First-principles data

Calculations on SbMnO3 (No. 107) with HSEsol yield a total magnetic moment per atom of 0.00 μB/atom.
With GGA-PBE, we obtain for CuAg2Co (No. 25) ((001) in-plane biaxial strain of +3%) a total magnetic moment per atom of 0.41 μB/atom.
Calculations on FeMnBi2O6 (No. 123) (pressure: 8 GPa) with GGA-PBE yield a total magnetic moment per atom of 0.62 μB/atom.
With GGA-PBEsol, we obtain for Fe7Co5Ni2 (P2/m) (-1% uniaxial strain along [001]) a total magnetic moment per atom of 2.05 μB/atom.
Calculations on FeMnTe2 (No. 164) with GGA-PBE yield a total magnetic moment per atom of 1.24 μB/atom.
Calculations on rhodochrosite (MnCO3) (R-3c) (spins alternating (10-10) planes) with PBEsol+U yield a total magnetic moment per atom of 0.00 μB/atom.
Experimentally, unstrained Cr2FeO4 (spinel, Fd-3m) has a saturation moment per atom of 0.11 μB. Calculations on spinel Cr2FeO4 ((001) in-plane biaxial strain of +2%) with AM05 yield a total magnetic moment per atom of 0.29 μB/atom.
With GGA-PBE, we obtain for NbMnSi (P-62m) a total magnetic moment per atom of 0.21 μB/atom.
Calculations on NiPt2Co (No. 156) ((0001) in-plane biaxial strain of +3%) with LDA yield a total magnetic moment per atom of 0.82 μB/atom.
Calculations on TaTiO4 (No. 65) (pressure: 7.5 GPa) with LDA+U yield a total magnetic moment per atom of 0.09 μB/atom.
With GGA-PBE, we obtain for GeFe2O4 (Fd-3m) (+0.8% uniaxial strain along [111]) a total magnetic moment per atom of 1.14 μB/atom.
Calculations on rutile-type CoF2 ((001) in-plane biaxial strain of +0.8%) with LDA yield a total magnetic moment per atom of 1.00 μB/atom.